Calculated properties

Crystal	Symmetry	Theory	Remark	Energy relative to the composition-weighted average of CaHfN$_{2}$ and CaSnN$_{2}$ in their R$\bar{3}$m forms [meV/atom]
SnHf$_{2}$Ca$_{3}$N$_{6}$	C2/m	DFT-HSE06	doubtful: it includes the strain energy of another functional's geometry	41.73